{"compound": "tetragonal YHfZr₂N", "space_group": "P4/mmm", "method": "hybrid DFT (HSE06)", "density of states within about 0.2 eV of the Fermi energy [states/eV per atom]": 0.807}
{"compound": "tetragonal Sc₂ZnAl", "space_group": "P4/mmm", "method": "HSEsol", "density of states within about 0.2 eV of the Fermi energy [states/eV per atom]": 0.408, "mean Fermi speed [10⁵ m/s]": 4.560, "polycrystalline shear modulus in the Voigt-Reuss-Hill approximation [GPa]": 56.98, "Hill-averaged Young's modulus [GPa]": 139.8, "C11 [GPa]": 121.2, "C12 [GPa]": 63.99}
{"compound": "orthorhombic Ta₂Mo", "space_group": "Cmcm", "method": "SCAN", "density of states within about 0.2 eV of the Fermi energy [states/eV per atom]": 0.786}
{"compound": "tetragonal nickel monogermanide (NiGe)", "space_group": "P4/nmm", "method": "hybrid DFT (HSE06)", "density of states within about 0.2 eV of the Fermi energy [states/eV per atom]": 0.233, "mean Fermi speed [10⁵ m/s]": 7.930}
{"compound": "orthorhombic MgIr₃", "space_group": "Imm2", "system": "external pressure of 6 GPa", "method": "SCAN", "density of states within about 0.2 eV of the Fermi energy [states/eV per atom]": 0.392, "mean Fermi speed [10⁵ m/s]": 6.185}
{"compound": "orthorhombic Ti₂PtPd", "space_group": "Cmmm", "method": "DFT (r2SCAN)", "density of states within about 0.2 eV of the Fermi energy [states/eV per atom]": 1.077, "mean Fermi speed [10⁵ m/s]": 3.797}
{"compound": "hexagonal TiVC₂", "space_group": "P-6m2", "method": "DFT (LDA)", "density of states within about 0.2 eV of the Fermi energy [states/eV per atom]": 0.343, "mean Fermi speed [10⁵ m/s]": 4.379}
{"compound": "trigonal SrPbCu₂As₂", "space_group": "P-3m1", "method": "DFT (LDA)", "density of states within about 0.2 eV of the Fermi energy [states/eV per atom]": 0.230}
{"compound": "tetragonal Ti₂Mo₂C₃", "space_group": "I4/mmm", "method": "DFT (r2SCAN)", "density of states within about 0.2 eV of the Fermi energy [states/eV per atom]": 0.522}
{"compound": "rhombohedral Ta₂Ti₃Ir", "space_group": "R-3m", "method": "LDA (VWN)", "density of states within about 0.2 eV of the Fermi energy [states/eV per atom]": 0.925}
{"compound": "cubic PdIn₂", "space_group": "Fm-3m", "method": "WC", "density of states within about 0.2 eV of the Fermi energy [states/eV per atom]": 0.388, "mean Fermi speed [10⁵ m/s]": 11.43}
{"compound": "TiNi2", "space_group": "Cmcm", "system": "+2% uniaxial strain along [010], other dimensions held", "method": "hybrid DFT (HSE06)", "remark": "doubtful: the average over energy may be far from the value at the Fermi level itself, and can even change the other way", "density of states within about 0.2 eV of the Fermi energy [states/eV per atom]": 0.551}
{"compound": "NbMoPd", "space_group": "P4/nmm", "system": "+2% biaxial strain in the (001) plane, other dimensions held", "method": "DFT (LDA)", "density of states within about 0.2 eV of the Fermi energy [states/eV per atom]": 0.727}
{"compound": "ScGaAl", "space_group": "P4/nmm", "method": "DFT (r2SCAN)", "density of states within about 0.2 eV of the Fermi energy [states/eV per atom]": 0.611, "directionally averaged bare plasma frequency [eV]": 4.229, "c-axis Drude plasma frequency [eV]": 3.285, "mean ρ0 × λ over crystal directions [10⁻¹⁶ Ω m²]": 13.02, "ab-plane ρ × λ [10⁻¹⁶ Ω m²]": 11.21, "ρ0λ along c [10⁻¹⁶ Ω m²]": 19.20}
{"compound": "tetragonal Cu₄Sn", "space_group": "I4/m", "system": "biaxial ε∥ = -1.6%, (001) plane", "method": "DFT (PBEsol)", "density of states within about 0.2 eV of the Fermi energy [states/eV per atom]": 0.263, "energy difference ΔE with respect to the unstrained lattice [meV per atom]": 3.081, "average in-plane stress (σxx + σyy)/2 (tensile > 0) [GPa]": -2.611}
{"compound": "tetragonal LaPtGe₂Sn", "space_group": "I4mm", "method": "OFR2", "density of states within about 0.2 eV of the Fermi energy [states/eV per atom]": 0.285}